DFT results

[isotropic Eliashberg theory in r²SCAN] C2 Ga1 Hf4 (#194): isotropic Migdal–Eliashberg critical temperature = 0.0 K
[r²SCAN] CuAlTeSe (Cc), (11-1) surface: surface formation energy = 0.44 J/m^2
[r²SCAN] N3 Ti2 Y1(110) slab (#139): surface formation energy = 0.73 J/m^2
[r²SCAN] CrB-type PrNi: calculated density = 7.44 g cm⁻³, signed distance to the hull of all other phases (positive above) = -12 meV per atom, electronic DOS g(EF) = 0.77 per eV per atom
[r²SCAN] Hf1 Pd6 Sc1 (#123): bulk modulus = 177 GPa
[r²SCAN] Sc6 Te2 Zn1(21-30) slab (#189): surface formation energy = 1.04 J/m^2
[r²SCANh] BaGa2GeSe6 (BGGSe) (#1): net magnetic moment μ = 0.00 μB/atom
[r²SCAN] Fe1 Nb1 Te3 (#11): net magnetic moment μ = 0.00 μB/atom